Simulation summary

RPBE//rev-vdW-DF2 gives the reaction CCHCHCHCC* → CCCHCHCC* + H* on Ir(100) (remark: not checked against measurements) a reaction energy (each species adsorbed separately) of -0.27 eV. RPBE//rev-vdW-DF2 gives SiH₃CH₃(ads) → SiH₂CH₃(ads) + H(ads) on NiSi₂(111) (Si termination, Ni precoverage 15.6 nm⁻²) (A = 1.15 nm²) (remark: not checked against measurements) a reaction energy (each species adsorbed separately) of 0.09 eV. HSE06-D3(BJ)//r2SCAN+rVV10 with a CCSD(T) cluster correction gives the reaction AsHC(CH3)3* → AsH2* + CH2C(CH3)2(g) (β-hydride elimination; the group's β H atom goes to the As atom that bore the alkyl) at the two atoms of one dimer (Si-AsHC(CH3)3 and Si-H) on H-terminated Si(001)-(2×1) except at the reaction site (surface supercell of 2.36 nm²) (remark: not checked against measurements) a reaction energy (to the separated products) of 1.14 eV, a reaction energy (to the adsorbed products, before desorption) of 0.90 eV and a desorption energy of the gaseous product of 0.24 eV. rev-vdW-DF2 on r2SCAN+rVV10 geometries gives the reaction Si-H + CH3OH → Si-OCH3 + H2 of one molecule with one Si-H bond in non-crystalline SiC hydrogenated to 42 at.% H (cell formula Si₄₀C₄₄H₆₀) (arithmetic mean across 3 typical bonds) (remark: the same calculation in r2SCAN+rVV10 missed its lab check on reaction energies; the glass is a bond-switching model) a reaction energy (from the free gas and the empty glass, with the by-product removed to the gas, negative if favourable) of 0.06 eV. RPBE//rev-vdW-DF2 gives the reaction Hf(N(CH3)2)* → Hf(CH3NCH2)* + H* on Si-terminated HfSi(210) (axes b < c < a) (remark: this method puts whole depositions too far uphill) a reaction energy (each species adsorbed separately) of 0.03 eV. rev-vdW-DF2 predicts that dissociation of adsorbed Si₂H₆ into 2 SiH₃* on Si-terminated NbSi₂(101̄2) precovered with 3.9 N(CH₃)₂ nm⁻² (A = 1.53 nm²) (remark: not checked against measurements; the layer rearranges into a higher form than its reference, and a lower one may exist; an adsorbed state may be short-lived) has a reaction energy (each species adsorbed separately) of -0.68 eV. RPBE//rev-vdW-DF2 gives the elementary step CF₃* + * → CF₂* + F* on Rh(100) (remark: not checked against measurements) a reaction energy (each species adsorbed separately) of -0.39 eV. r2SCAN+rVV10//rev-vdW-DF2 predicts that the elementary step Hf(CH₂)(CH₃)* → Hf(CH₃)* + CH₂* on HfN(100) with mixed Hf/N termination (remark: this method puts whole depositions too far uphill) has a reaction energy (each species adsorbed separately) of 1.44 eV. rev-vdW-DF2//r2SCAN+rVV10 predicts that the reaction H* + H* → H2(g) (recombinative desorption) at two neighbouring top atoms (Ga-H and Ga-H) on H-covered Al₀.₅Ga₀.₅N(0001) (3/4-monolayer H on the top-layer atoms, 1.02 nm² in-plane cell) (remark: not checked against measurements; one random arrangement of the alloy) has a reaction energy (to the separated products) of 2.23 eV, a reaction energy (to the adsorbed products, before desorption) of 1.95 eV and a desorption energy of the gaseous product of 0.28 eV. HSE06-D3(BJ)//r2SCAN+rVV10 with a CCSD(T) cluster correction predicts that the etch step (*Ge)GeF3 + H(g) → *Ge• + GeHF3(g) (H• breaking the last Ge-Ge back bond) on mono-H-terminated Ge(111), one H per top-layer Ge (cell area 1.25 nm²) (remark: not checked against measurements) has a reaction energy (from the separated reactants to the separated products) of -0.74 eV, a reaction energy (from the separated reactants to the adsorbed products, before desorption) of -1.00 eV and a desorption energy of the gaseous product of 0.26 eV. RPBE//r2SCAN+rVV10 gives the ligand transfer F* + SiBr4 → Br* + SiFBr3, which hands Br to a top Al atom (originally bonded to 3 O and 3 F) on fluorinated (0001)-oriented alpha-phase Al₂O₃, fluorine areal density 15.3×10¹⁴ cm⁻² (cell area 1.37 nm²) (remark: not checked against measurements; a surface atom is also pulled from its site; the product has a lower form) a reaction energy (from the separated reactants to the separated products) of 1.52 eV and a desorption energy of the gaseous product of -0.38 eV. RPBE//rev-vdW-DF2 gives the reaction AlH(CH3)2Cl* + Cu* → AlH(CH3)Cl* + Cu(CH3)* on Al/Cu-terminated θ-CuAl2(101) (remark: this method puts whole depositions too far uphill; a bond is so stretched that an adsorbate may be little more than its pieces) a reaction energy (each species adsorbed separately) of 0.33 eV.